Computed values

r2SCAN+rVV10 predicts that the reaction CH3* → CH2* + H* (decomposition of an adsorbed fragment; the group's H moves to a surface As atom that is bonded to its site, and its C atom bonds to a surface In atom that is two bonds from its site) at two bonded surface atoms (In-CH3 and As-H) on otherwise uncovered (110) surface of InAs (surface cell area 1.57 nm²) has a H-As bond length of the newly formed bond in the product of 1.53 angstrom and a C-In bond length of the newly formed bond in the product of 2.18 angstrom.